Simulation summary

According to AM05, Rb3ClI2 in P-3m1, no. 164 has an effective mass of electrons of 0.37 m_e.

According to r²SCAN+D3(BJ)-ATM, AlGa2In2Sb5 in Imm2, no. 44 has an effective mass of electrons of 0.04 m_e.

According to r²SCAN, TlRhTiMg in F-43m, no. 216 has an effective mass of electrons of 1.25 m_e.

According to rVV10, InLa2SbTe6 in Cm, no. 8 has an effective mass of electrons of 0.38 m_e.

At the SCAN+rVV10 level, Mg2CaNP in P4/mmm, no. 123 shows an effective mass of electrons of 0.10 m_e.

At the r²SCAN level, Cd2BaO3 in P-3m1, no. 164 shows an effective mass of electrons of 0.26 m_e.

According to OFR2, AgK2Cs3Sb2 in R-3m, no. 166 has an effective mass of electrons of 0.21 m_e.

According to LDA, NbAg3Se2Te2 in Cmm2, no. 35 (remark: doubtful) has an effective mass of electrons of 0.99 m_e.

At the PBEsol level, Al5InAs4P2 in P3m1, no. 156 shows an effective mass of electrons of 0.39 m_e.

At the optB88-vdW level, Sn2BaI6 in R-3m, no. 166 shows an effective mass of electrons of 0.39 m_e.

At the PBEsol level, GaInAg2O4 in P-3m1, no. 164 shows an effective mass of electrons of 0.31 m_e.

At the r²SCAN level, AgScS2 in P-3m1, no. 164 shows an effective mass of electrons of 0.54 m_e.

At the r²SCAN level, ScSbSe3 in P21/m shows an effective mass of electrons of 0.57 m_e.

At the r²SCAN level, AlIrHfBa in F-43m, no. 216 (remark: doubtful: the gap is so narrow that the bands may be inverted) shows an effective mass of electrons of 0.22 m_e.

According to PBEsol+D3, AuNa2H5 in I4mm, no. 107 has an effective mass of electrons of 0.45 m_e.

At the SOGGA level, Zn2Ba2O2SeTe in P3m1, no. 156 shows an effective mass of electrons of 0.20 m_e.

According to PBEsol, Ti2In2O7 in C2/m, no. 12 has an effective mass of electrons of 0.81 m_e.

At the LDA level, Li2SiN2 in I4/mmm, no. 139 shows an effective mass of electrons of 0.33 m_e.

At the r²SCAN+rVV10 level, AgCuLa2Cd2P4 in Cm, no. 8 (remark: doubtful) shows an effective mass of electrons of 0.33 m_e.

According to PBEsol+U, CuMgZnAlTe4 in I-4 has an effective mass of electrons of 0.13 m_e.

At the r²SCAN+SOC level, SrBaAsI in R3m, no. 160 shows an effective mass of electrons of 0.45 m_e.

According to r²SCAN, KIF6 in R-3, no. 148 has an effective mass of electrons of 2.60 m_e.

At the r²SCAN level, Al3GaIn4As8 in I-4m2, no. 119 shows an effective mass of electrons of 0.07 m_e.

At the r²SCAN level, AgBaAsSe3 in P2_1/m, no. 11 (remark: doubtful: the gap is so narrow that the bands may be inverted) shows an effective mass of electrons of 0.32 m_e.